{"compound": "Ca5 Ga1 Zn4", "space_group": "P4/mmm, #123", "method": "DFT (r2SCAN)", "permittivity at 633 nm (ε1)": -3.0, "permittivity at 633 nm (ε2)": 8.7}
{"compound": "Hf2 Ru1 V3", "space_group": "P63/mmc, #194", "method": "DFT (r2SCAN)", "permittivity at 633 nm (ε1)": -6.0, "permittivity at 633 nm (ε2)": 27}
{"compound": "Mg1 Rh4 Sr1", "space_group": "F-43m, #216", "method": "DFT (r2SCAN)", "permittivity at 633 nm (ε1)": -17, "permittivity at 633 nm (ε2)": 15}
{"compound": "SrPt2Zn2", "space_group": "I4/mmm", "method": "DFT (r2SCAN)", "permittivity at 633 nm (ε1)": -13, "permittivity at 633 nm (ε2)": 14}
{"compound": "Ba3Mg3Zn8", "space_group": "Immm", "method": "DFT (r2SCAN)", "permittivity at 633 nm (ε1)": -14, "permittivity at 633 nm (ε2)": 18}
{"compound": "W5N6", "space_group": "P63/mcm", "method": "DFT (r2SCAN)", "permittivity at 633 nm (ε1)": 12, "permittivity at 633 nm (ε2)": 19}
{"compound": "La1 Pd4 Sn2 Sr1", "space_group": "P-6m2, #187", "method": "DFT (r2SCAN)", "permittivity at 633 nm (ε1)": -0.79, "permittivity at 633 nm (ε2)": 6.3}
{"compound": "MgRuSi2", "space_group": "Cmcm", "method": "DFT (r2SCAN)", "permittivity at 633 nm (ε1)": 13, "permittivity at 633 nm (ε2)": 14}
{"compound": "Co3 Ge2", "space_group": "P-6m2, #187", "method": "DFT (r2SCAN)", "permittivity at 633 nm (ε1)": 2.4, "permittivity at 633 nm (ε2)": 20}
{"compound": "Ti3 V2 Zn1", "space_group": "P4/mmm, #123", "method": "DFT (r2SCAN)", "permittivity at 633 nm (ε1)": 4.3, "permittivity at 633 nm (ε2)": 20}
{"compound": "Pd1 Rh8", "space_group": "I4/mmm, #139", "method": "DFT (r2SCAN)", "permittivity at 633 nm (ε1)": -38, "permittivity at 633 nm (ε2)": 30}
{"compound": "Cu1 K1 S3 Sc1", "space_group": "P21/m, #11", "method": "DFT (r2SCAN)", "permittivity at 633 nm (ε1)": 4.2, "permittivity at 633 nm (ε2)": 2.0}
{"compound": "La1 N3 Ta1 Zr1", "space_group": "P21/m, #11", "method": "DFT (r2SCAN)", "permittivity at 633 nm (ε1)": 4.6, "permittivity at 633 nm (ε2)": 8.9}
{"compound": "Nb1 Pd9 Sc2", "space_group": "P4/mmm, #123", "method": "DFT (r2SCAN)", "permittivity at 633 nm (ε1)": 5.9, "permittivity at 633 nm (ε2)": 37}
{"compound": "Ir1 Rh1 Ru1 W1", "space_group": "Pmmm, #47", "method": "DFT (r2SCAN)", "permittivity at 633 nm (ε1)": -4.1, "permittivity at 633 nm (ε2)": 54}
{"compound": "Ni2 Si1 Y2", "space_group": "C2/c, #15", "method": "DFT (r2SCAN)", "permittivity at 633 nm (ε1)": -2.7, "permittivity at 633 nm (ε2)": 18}